{"compound": "monoclinic Rb₂PbCd₂Te₄", "space_group": "C2/m, no. 12", "method": "HSE06", "volumetric mass density [g/cm³]": 5.443, "average nearest-neighbor distance ⟨dNN⟩ [Å]": 3.078, "lattice parameter a [Å]": 17.45, "unit cell dimension b [Å]": 4.676, "lattice parameter c [Å]": 8.818, "angle between the a and c axes of the conventional cell [deg]": 109.2}
{"compound": "trigonal Ga₅B₃N₆As₂", "space_group": "P3m1, no. 156", "method": "GGA-PBEsol", "volumetric mass density [g/cm³]": 5.523, "average nearest-neighbor distance ⟨dNN⟩ [Å]": 1.824, "lattice parameter a [Å]": 3.012, "lattice parameter c [Å]": 23.54, "mean distance between the B site and its first-shell neighbors [Å]": 1.731}
{"compound": "AuAgSn", "space_group": "P4/nmm", "method": "r²SCAN", "volumetric mass density [g/cm³]": 11.53, "average nearest-neighbor distance ⟨dNN⟩ [Å]": 2.803, "lattice parameter a [Å]": 4.155, "lattice parameter c [Å]": 7.069, "average distance from the Ag site to its 8 nearest neighbors [Å]": 2.924}
{"compound": "monoclinic Ag₃AuAl", "space_group": "Cm, no. 8", "method": "GGA-PBEsol", "volumetric mass density [g/cm³]": 11.10, "average nearest-neighbor distance ⟨dNN⟩ [Å]": 2.672, "lattice parameter a [Å]": 9.713, "unit cell dimension b [Å]": 3.059, "lattice parameter c [Å]": 7.032, "angle between the a and c axes of the conventional cell [deg]": 128.3}
{"compound": "VMo2S3Se3", "space_group": "P3m1", "method": "rVV10", "volumetric mass density [g/cm³]": 5.437, "average nearest-neighbor distance ⟨dNN⟩ [Å]": 2.485, "lattice parameter a [Å]": 3.319, "lattice parameter c [Å]": 18.44, "average distance from the Mo site to its 6 nearest neighbors [Å]": 2.491}
{"compound": "tetragonal ordered Ga₀.₅Al₀.₅Bi", "space_group": "I4̄2d, no. 122", "method": "r²SCAN", "volumetric mass density [g/cm³]": 6.637, "average nearest-neighbor distance ⟨dNN⟩ [Å]": 2.752, "lattice parameter a [Å]": 6.362, "lattice parameter c [Å]": 12.73, "average distance from the Bi site to its 4 nearest neighbors [Å]": 2.755}
{"compound": "rhombohedral NaTaO₃", "space_group": "R3̄, no. 148", "expt.": "NaTaO3 (Pnma): density 7.127 g/cm³ (single crystal)", "method": "r²SCAN", "volumetric mass density [g/cm³]": 6.525, "average nearest-neighbor distance ⟨dNN⟩ [Å]": 2.002, "lattice parameter a [Å]": 5.335, "lattice parameter c [Å]": 15.61, "average distance from the Na site to its 6 nearest neighbors [Å]": 2.410}
{"compound": "tetragonal Nb₆Mn₄CoPd", "space_group": "I4/mmm, no. 139", "method": "r²SCAN", "volumetric mass density [g/cm³]": 8.393, "average nearest-neighbor distance ⟨dNN⟩ [Å]": 2.713, "lattice parameter a [Å]": 4.264, "lattice parameter c [Å]": 20.51, "mean distance between the Nb site and its first-shell neighbors [Å]": 2.836}
{"compound": "monoclinic YSc₃Ge₄", "space_group": "Cm, no. 8", "method": "r²SCAN", "volumetric mass density [g/cm³]": 5.327, "average nearest-neighbor distance ⟨dNN⟩ [Å]": 2.715, "lattice parameter a [Å]": 8.186, "unit cell dimension b [Å]": 7.634, "lattice parameter c [Å]": 5.524, "angle between the a and c axes of the conventional cell [deg]": 111.8}
{"compound": "hexagonal TiAuAl", "space_group": "P6̄2m, no. 189", "method": "GGA-PBEsol", "volumetric mass density [g/cm³]": 9.239, "average nearest-neighbor distance ⟨dNN⟩ [Å]": 2.670, "lattice parameter a [Å]": 7.321, "lattice parameter c [Å]": 3.158, "average distance from the Au site to its 11 nearest neighbors [Å]": 2.793}
{"compound": "tetragonal ordered W₀.₅Mo₁.₅Nb", "space_group": "P4/mmm, no. 123", "method": "r²SCAN", "volumetric mass density [g/cm³]": 11.11, "average nearest-neighbor distance ⟨dNN⟩ [Å]": 2.760, "lattice parameter a [Å]": 3.196, "lattice parameter c [Å]": 9.619, "average distance from the W site to its 8 nearest neighbors [Å]": 2.744}
{"compound": "monoclinic Sn₆S₃Te₂Se", "space_group": "Cm, no. 8", "method": "GGA-PBEsol", "volumetric mass density [g/cm³]": 5.983, "average nearest-neighbor distance ⟨dNN⟩ [Å]": 2.861, "lattice parameter a [Å]": 7.302, "unit cell dimension b [Å]": 12.71, "lattice parameter c [Å]": 7.270, "angle between the a and c axes of the conventional cell [deg]": 110.0}
{"compound": "trigonal TiTa₃C₂P₂", "space_group": "P3m1, no. 156", "method": "r²SCAN", "volumetric mass density [g/cm³]": 10.62, "average nearest-neighbor distance ⟨dNN⟩ [Å]": 2.289, "lattice parameter a [Å]": 3.267, "lattice parameter c [Å]": 11.45, "average distance from the Ta site to its 3 nearest neighbors [Å]": 2.216}
{"compound": "rhombohedral BiSb", "space_group": "R3m, no. 160", "expt.": "BiSb (R-3m): density 8.392 g/cm³ (284.15 K, specific gravity of Bi-Sb alloy)", "method": "GGA-PBEsol", "volumetric mass density [g/cm³]": 8.483, "average nearest-neighbor distance ⟨dNN⟩ [Å]": 3.002, "average distance between Bi and its 6 nearest neighbours [Å]": 3.200, "average distance between Sb and its 6 nearest neighbours [Å]": 3.200}
{"compound": "orthorhombic ZnZrO₃", "space_group": "Pnma, no. 62", "method": "r²SCAN", "volumetric mass density [g/cm³]": 5.931, "average nearest-neighbor distance ⟨dNN⟩ [Å]": 2.019, "lattice parameter a [Å]": 5.407, "unit cell dimension b [Å]": 7.930, "lattice parameter c [Å]": 5.344, "average distance from the Zn site to its 8 nearest neighbors [Å]": 2.435}
{"compound": "tetragonal Fe₆TlGe", "space_group": "P4/mmm, no. 123", "method": "r²SCAN", "volumetric mass density [g/cm³]": 9.579, "average nearest-neighbor distance ⟨dNN⟩ [Å]": 2.591, "lattice parameter a [Å]": 3.808, "lattice parameter c [Å]": 7.316, "average distance from the Tl site to its 12 nearest neighbors [Å]": 2.715}
{"compound": "Ta7WN8", "space_group": "P-3m1", "method": "r²SCAN", "volumetric mass density [g/cm³]": 15.24, "average nearest-neighbor distance ⟨dNN⟩ [Å]": 2.221, "lattice parameter a [Å]": 5.783, "lattice parameter c [Å]": 5.879, "average distance between W and its 6 nearest neighbours [Å]": 2.217, "average distance between Ta and its 6 nearest neighbours [Å]": 2.225}
{"compound": "tetragonal Ti₂Ag", "space_group": "I4/mmm, no. 139", "expt.": "a = 2.96, c = 11.85 Å (MoSi2 type (C11b), converted to the accepted unit cell)", "method": "r²SCAN", "volumetric mass density [g/cm³]": 6.598, "average nearest-neighbor distance ⟨dNN⟩ [Å]": 2.830, "lattice parameter a [Å]": 2.942, "lattice parameter c [Å]": 11.84, "average distance from the Ag site to its 12 nearest neighbors [Å]": 2.918}
{"compound": "tetragonal Ta₂VNi", "space_group": "P4/mmm, no. 123", "method": "r²SCAN", "volumetric mass density [g/cm³]": 13.15, "average nearest-neighbor distance ⟨dNN⟩ [Å]": 2.684, "lattice parameter a [Å]": 3.146, "lattice parameter c [Å]": 6.018, "average distance from the V site to its 14 nearest neighbors [Å]": 2.865}
{"compound": "zinc-blende BeSe", "space_group": "F4̄3m, no. 216", "system": "(001) plane strained biaxially by +1%", "expt.": "unstrained BeSe (sphalerite, F-43m): density 4.315 g/cm³", "method": "r²SCAN", "volumetric mass density [g/cm³]": 4.198, "average nearest-neighbor distance ⟨dNN⟩ [Å]": 2.244, "shortest Be nearest-neighbour distance [Å]": 2.244, "maximum first-shell bond length around beryllium [Å]": 2.244, "εzz (z normal to the (001) plane) [%]": -0.784}
{"compound": "orthorhombic TiW", "space_group": "Cmmm, no. 65", "method": "r²SCAN", "volumetric mass density [g/cm³]": 11.98, "average nearest-neighbor distance ⟨dNN⟩ [Å]": 2.741, "lattice parameter a [Å]": 3.174, "unit cell dimension b [Å]": 4.525, "lattice parameter c [Å]": 4.470, "average distance from the Ti site to its 8 nearest neighbors [Å]": 2.752}
{"compound": "trigonal Sb₂Se₃", "space_group": "P3̄m1, no. 164", "expt.": "Sb2Se3 (Pnma): density 5.81 g/cm³ (300 K)", "method": "HSE06+D3", "volumetric mass density [g/cm³]": 5.763, "average nearest-neighbor distance ⟨dNN⟩ [Å]": 2.812, "lattice parameter a [Å]": 4.000, "lattice parameter c [Å]": 9.988, "mean distance between the Se site and its first-shell neighbors [Å]": 2.872}
{"compound": "tetragonal Cu₃Sn", "space_group": "I4/mmm, no. 139", "expt.": "Cu3Sn (phase not stated): density 8.9 g/cm³ (298 K)", "method": "r²SCAN", "volumetric mass density [g/cm³]": 9.177, "average nearest-neighbor distance ⟨dNN⟩ [Å]": 2.696, "lattice parameter a [Å]": 3.853, "lattice parameter c [Å]": 7.542, "average distance from the Sn site to its 12 nearest neighbors [Å]": 2.705}
{"compound": "Ca3Ga3Si2NbO14", "space_group": "P321", "expt.": "density 4.15 g/cm³ (langasite type, single crystal, 298 K), a = 8.091, c = 4.981 Å (langasite type, single crystal, colorless crystal, neutron diffraction)", "method": "r²SCAN", "volumetric mass density [g/cm³]": 4.126, "average nearest-neighbor distance ⟨dNN⟩ [Å]": 1.818, "lattice parameter a [Å]": 8.097, "lattice parameter c [Å]": 4.980, "average distance between Ga and its 4 nearest neighbours [Å]": 1.845}